Within r²SCAN, Mg2Ru2Ga3 (C2/m) is found to have a ⟨d⟩ from the Ru site to its 10 NNs of 2.696 Å.